DFT results

When the (10-11) surface of SrAs2O6 [P6_3/mcm] (7.9 Å film) is calculated with r²SCAN+D3(BJ), the computed band gap is 3.80 eV.
When a Cr-for-Nb substitution (Cr_Nb) in niobium diarsenide (NbAs2) [C2/m] (16.7% Cr) is calculated with r²SCAN+rVV10, the largest spin moment on one atom is 2.215 μB.
We ran r²SCAN on a neutral Ge-on-Sn antisite (next to 4 Ge) in Sn3Ge12Si [Pm] (32-atom cell) and found that its mean outward shift of the defect site's first shell of neighbours is -0.113 Å and its largest shift of a host atom is 0.133 Å.
When Sn6Cu5Co [R-3] is calculated with PBEsol, the lowest optical phonon at the zone centre (negative if imaginary) is 75.76 cm⁻¹.
When a (110)-oriented slab of FeNi (about 9 Å thick ({100} on the underlying cubic axes), with Co for the outermost Fe) is calculated with PBEsol, the mean distance to the nearest neighbour is 2.411 Å, the height between the outermost atoms is 6.812 Å and the distance from a replaced site to the nearest atom of the rest of the film is 2.385 Å.
We ran vdW-DF2 on a (001)-oriented slab of Ir2Mo (about 11 Å thick ({0001} on the underlying hexagonal axes), with Co for the outermost Ir) and found that its computed band gap is 0.00 eV.
When an Al-for-Ge substitution (Al_Ge) (next to 3 Cu and 6 Sc) in CuScGe [P31m] (1 in 9) is calculated with PBEsol, the substitution energy is 1.41 eV.
When the (001) surface of Ni4TiP2 [P4_2/mnm] (7.0 Å film) is calculated with r²SCAN+rVV10, the density of states within about 0.2 eV of the Fermi level is 0.808 states/eV per atom.